DFT results

1. MgZn3Se3Te in P3m1: HSE06 calculated smallest direct gap 1.515 eV